Computed values

According to r²SCAN, an O atom (neighbours Zn at 1.92 Å (which has 4 O), In at 2.05 Å (5 O), In at 2.12 Å (5 O); 2.5 Å from the defect) at an O vacancy (charge +2; the missing O was bonded to 3 In and 1 Zn; nearest metals In at 2.3 Å, In at 2.5 Å, In at 2.6 Å, In at 2.8 Å and Zn at 2.9 Å) in a-In-Zn-O (cation ratio In:Zn = 2:1) (remark: not checked against measurements; a learned potential made the glass; includes a lasting rearrangement of the glass; without the cell's charged background, about 0.2 eV higher per unit of positive charge; with the core hole its sign may differ) has an initial-state ΔBE(O 1s) vs. the O mean in the defect-free film of -0.35 eV and an O 1s binding energy shift in the initial-state approximation, relative to the same atom without the defect of -0.54 eV. At the RPBE on r2SCAN geometries level, La migration by the vacancy mechanism in Ag in Fm-3m (on Ag's site, paired with a vacancy of Ag) (remark: the same calculation in r2SCAN missed its lab check on differences between solutes) shows an E_a for diffusion, equilibrium c_v of 0.81 eV and an activation energy of diffusion at a fixed vacancy concentration of 0.17 eV. At the CCSD(T) with a fixed core hole on r2SCAN+rVV10 geometries level, an O atom (bonded to 2 C) of gaseous diethyl ether (Et2O) (free molecule) shows an O 1s binding energy shift relative to O bonded to 2 H in gas-phase H2O of -1.71 eV. At the HSE level, the Ti interstitial in orthorhombic antimony selenide in Pnma (remark: a lower state may be missing; less sure for a partly filled d or f shell; this method missed its lab check) shows a (4+/3+) charge transition level above the VBM of 0.59 eV, a (4+/3+) charge transition level below the CBM of 0.85 eV, a (3+/2+) charge transition level above the VBM of 1.05 eV and a (3+/2+) charge transition level below the CBM of 0.39 eV.